Simulation summary

## Hf3Pd4As4 [Pm], (100) surface
r²SCAN results
remark: on the first side of (100), with the saddle 1.05 eV below the gas
H2S dissociation barrier starting from the gas-phase molecule at the r2SCAN level: 0.00 eV

## tetragonal Mg5RhPd5Pb [#119], (116) face
r²SCAN results
remark: on (116), with the saddle 0.60 eV below the gas
H2S dissociation barrier starting from the gas-phase molecule at the r2SCAN level: 0.00 eV

## hexagonal CoNi2 [#194], (0001) face
r²SCAN results
remark: on (0001), with the saddle 0.40 eV below the gas
H2S dissociation barrier starting from the gas-phase molecule at the r2SCAN level: 0.00 eV

## monoclinic MnPd2Cd [#10], (001) face
r²SCAN results
remark: on (001), S next to Cd and Pd, H to Pd
H2S dissociation barrier starting from the gas-phase molecule at the r2SCAN level: 0.17 eV
kinetic barrier to dissociation of surface-bound H2S with the r2SCAN meta-GGA: 0.42 eV
r²SCAN transition state energy for dissociative chemisorption of H2S: 0.17 eV
final-state energy for H2S dissociation onto adjacent sites (r2SCAN): -0.62 eV

## rhombohedral MnPd6Bi [#166], (0001) face
r²SCAN results
remark: on (0001), with the saddle 0.27 eV below the gas
H2S dissociation barrier starting from the gas-phase molecule at the r2SCAN level: 0.00 eV

## Pt10As3Te17 [P-1], (001) surface
r²SCAN results
remark: on the As3Te7 side of (001), S next to As, H to Te
H2S dissociation barrier starting from the gas-phase molecule at the r2SCAN level: 0.18 eV
kinetic barrier to dissociation of surface-bound H2S with the r2SCAN meta-GGA: 0.33 eV
r²SCAN transition state energy for dissociative chemisorption of H2S: 0.18 eV
final-state energy for H2S dissociation onto adjacent sites (r2SCAN): -0.05 eV

## MnP-type PdGe, (011) face
r²SCAN results
remark: on (011), S next to Pd, H to Ge
H2S dissociation barrier starting from the gas-phase molecule at the r2SCAN level: 0.10 eV
kinetic barrier to dissociation of surface-bound H2S with the r2SCAN meta-GGA: 0.38 eV
r²SCAN transition state energy for dissociative chemisorption of H2S: 0.1 eV

## tetragonal Pd5AlTe [#123], (001) face
r²SCAN results
remark: on (001), with the saddle 0.17 eV below the gas
H2S dissociation barrier starting from the gas-phase molecule at the r2SCAN level: 0.00 eV

## NiAs-type PtSb [P63/mmc], (10-10) surface
r²SCAN results
remark: on (10−10), nearest to Pt
H2S dissociation barrier starting from the gas-phase molecule at the r2SCAN level: 0.37 eV
kinetic barrier to dissociation of surface-bound H2S with the r2SCAN meta-GGA: 0.52 eV
r²SCAN transition state energy for dissociative chemisorption of H2S: 0.37 eV

## tetragonal Ti5Pd25Te8 [#87], (001) face
r²SCAN results
remark: on (001), next to Pd
H2S dissociation barrier starting from the gas-phase molecule at the r2SCAN level: 0.41 eV
kinetic barrier to dissociation of surface-bound H2S with the r2SCAN meta-GGA: 0.58 eV
r²SCAN transition state energy for dissociative chemisorption of H2S: 0.41 eV
final-state energy for H2S dissociation onto adjacent sites (r2SCAN): 0.08 eV

## orthorhombic CoNiSn3 [#62], (100) face
r²SCAN results
remark: on (100), S next to Sn, H to Ni
H2S dissociation barrier starting from the gas-phase molecule at the r2SCAN level: 0.23 eV
kinetic barrier to dissociation of surface-bound H2S with the r2SCAN meta-GGA: 0.39 eV
r²SCAN transition state energy for dissociative chemisorption of H2S: 0.23 eV
final-state energy for H2S dissociation onto adjacent sites (r2SCAN): -0.65 eV

## monoclinic Co5Ni2 [#12], (112) face
r²SCAN results
remark: on (112), with the saddle 0.55 eV below the gas
H2S dissociation barrier starting from the gas-phase molecule at the r2SCAN level: 0.00 eV

## orthorhombic Pd2SbAs2P [#29], (010) face
r²SCAN results
remark: on (010), next to As
H2S dissociation barrier starting from the gas-phase molecule at the r2SCAN level: 0.36 eV
kinetic barrier to dissociation of surface-bound H2S with the r2SCAN meta-GGA: 0.51 eV
r²SCAN transition state energy for dissociative chemisorption of H2S: 0.36 eV
final-state energy for H2S dissociation onto adjacent sites (r2SCAN): -0.63 eV

## monoclinic Hf7Pd35Te12 [#12], (010) face
r²SCAN results
remark: on (010), next to Pd
H2S dissociation barrier starting from the gas-phase molecule at the r2SCAN level: 0.25 eV
kinetic barrier to dissociation of surface-bound H2S with the r2SCAN meta-GGA: 0.45 eV
r²SCAN transition state energy for dissociative chemisorption of H2S: 0.25 eV
final-state energy for H2S dissociation onto adjacent sites (r2SCAN): -0.15 eV

## monoclinic Pd5IrTe4 [#5], (100) face
r²SCAN results
remark: on (100), S next to Pd, H to Ir and Pd
H2S dissociation barrier starting from the gas-phase molecule at the r2SCAN level: 0.23 eV
kinetic barrier to dissociation of surface-bound H2S with the r2SCAN meta-GGA: 0.70 eV
r²SCAN transition state energy for dissociative chemisorption of H2S: 0.23 eV
final-state energy for H2S dissociation onto adjacent sites (r2SCAN): -0.01 eV